First-principles data

Be15CrO16 in P-4m2; r2SCAN+U; lowest optic-mode frequency ω$_{opt}$,min 36 cm-1
SrLa2Si2O8 in R-3m; r2SCAN+rVV10; lowest optic-mode frequency ω$_{opt}$,min -71 cm-1; highest optical phonon frequency for q → 0 including the nonanalytic term 1052 cm-1
WO3 in R3m; DFT (r2SCAN); lowest optic-mode frequency ω$_{opt}$,min 236 cm-1; Reststrahlen band width (Re ε < 0) within 770–1250 cm⁻¹ 201 cm-1
Ba2FeSbS5 in Pnma; r2SCAN+rVV10; lowest optic-mode frequency ω$_{opt}$,min 48 cm-1
orthorhombic FeNbO$_{4}$ in Pmmn, No. 59; r2SCAN+U; lowest optic-mode frequency ω$_{opt}$,min 23 cm-1
Sr2Mg2O(BO3)2 in R-3m; r2SCAN+rVV10; lowest optic-mode frequency ω$_{opt}$,min 24 cm-1; highest optical phonon frequency for q → 0 including the nonanalytic term 1361 cm-1; total width Δω of the hyperbolic spectral ranges 324 cm-1; frequency of the softest polar mode 24 cm-1
keatite (SiO$_{2}$); DFT (r2SCAN); lowest optic-mode frequency ω$_{opt}$,min 14 cm-1; Reststrahlen band width (Re ε < 0) within 770–1250 cm⁻¹ 110 cm-1
NaFePO4 in Pna21; r2SCAN+U; lowest optic-mode frequency ω$_{opt}$,min 61 cm-1
rhombohedral Sr$_{2}$Be$_{2}$Al$_{2}$O$_{7}$ in R$\bar{3}$m, No. 166; r2SCAN+rVV10; lowest optic-mode frequency ω$_{opt}$,min -57 cm-1; highest optical phonon frequency for q → 0 including the nonanalytic term 1140 cm-1
rhombohedral MgSn$_{6}$Ge$_{7}$Te$_{14}$ in R3, No. 146; r2SCAN+rVV10; lowest optic-mode frequency ω$_{opt}$,min 32 cm-1; highest optical phonon frequency for q → 0 including the nonanalytic term 182 cm-1
CsHgF4 in C2/c; r2SCAN+rVV10; lowest optic-mode frequency ω$_{opt}$,min 40 cm-1
triclinic CuWMoO$_{7}$ in P$\bar{1}$, No. 2; DFT (r2SCAN); lowest optic-mode frequency ω$_{opt}$,min 44 cm-1